Calculated properties

WGeSi in Amm2 | DFT (PBEsol) | density of states within about 0.4 eV of the Fermi energy 0.184 states/eV per atom
TaVC2 in R-3m, W substituting for Ta, 1 in 7 | DFT (PBEsol) | density of states within about 0.4 eV of the Fermi energy 0.431 states/eV per atom
TiWN2 in P-6m2, C at the N position (CN), 5.56% C | DFT (PBEsol) | density of states within about 0.4 eV of the Fermi energy 0.257 states/eV per atom
cubic palladium diselenide, Cl at the Se position (ClSe), 12.5% Cl | LAK | density of states within about 0.4 eV of the Fermi energy 0.486 states/eV per atom